formula & system & method & remark & result \\
\hline
scission of surface-bound CHCC into surface-bound CHC and a carbon adatom on the Al termination of NiAl(100) & - & harmonic transition-state theory on rev-vdW-DF2 & this method missed its lab check on barriers; a much lower path may exist & log10 of the forward rate constant in s⁻¹ (200 °C) -8.3; log10 of the forward rate constant in s⁻¹ (300 °C) -4.6; log10 of the forward rate constant in s⁻¹ (400 °C) -1.9; log10 of the backward rate constant in s⁻¹ (300 °C, per site at unit coverages) -6.3 \\
reaction Ru(Cp)* → Ru* + (Cp)* on Ru(10-15) & - & harmonic transition-state theory on RPBE//rev-vdW-DF2 & an adsorbate's ring lies on the surface, and has nearly left its metal & log10 of the forward rate constant in s⁻¹ (200 °C) -0.2; log10 of the forward rate constant in s⁻¹ (300 °C) 2.2; log10 of the forward rate constant in s⁻¹ (400 °C) 3.8 \\
*Rh(CH$_2$CHCH$_2$)$_3$ → *Rh(CH$_2$CHCH$_2$)$_2$ + *CH$_2$CHCH$_2$ on Rh(111) (CH$_2$CHCH$_2$ precoverage 3.2 nm⁻²) & 1.57 nm² of surface per periodic cell & harmonic transition-state theory on optB88-vdW//rev-vdW-DF2 & the same calculation in rev-vdW-DF2 missed its lab check on clean surfaces' barriers; only an estimate, as no saddle converged; may be too fast, as any rise to the separated fragments isn't counted & log10 of the forward rate constant in s⁻¹ (200 °C) 1.1; log10 of the forward rate constant in s⁻¹ (300 °C) 3.1; log10 of the forward rate constant in s⁻¹ (400 °C) 4.5; log10 of the reaction probability per collision from the gas (300 °C, if the layer doesn't block it) -9.3 \\
reaction CuCl* + H* → Cu* + HCl* on Al/Cu-terminated η2-CuAl(001) (axes b < c < a) & - & harmonic transition-state theory on r²SCAN+rVV10//rev-vdW-DF2 & the same calculation in rev-vdW-DF2 missed its lab check on barriers; only an estimate, as no saddle converged & log10 of the forward rate constant in s⁻¹ (200 °C, per site at unit coverages) -8.5; log10 of the forward rate constant in s⁻¹ (300 °C, per site at unit coverages) -4.5; log10 of the forward rate constant in s⁻¹ (400 °C, per site at unit coverages) -1.7; log10 of the backward rate constant in s⁻¹ (300 °C, per site at unit coverages) 13.1 \\
(CH3)2NNH2* → N(CH3)2* + NH2* on CO-precovered Ir(111) (7.8 CO/nm²) & 1.03 nm² cell & harmonic transition-state theory on RPBE//rev-vdW-DF2 & the layer rearranges into a higher form than its reference, and a lower one may exist; may be too fast, as any rise to the separated fragments isn't counted; the reactant is unbound in this method, so this means little & log10 of the forward rate constant in s⁻¹ (200 °C) 5.7; log10 of the forward rate constant in s⁻¹ (300 °C) 7.2; log10 of the forward rate constant in s⁻¹ (400 °C) 8.3 \\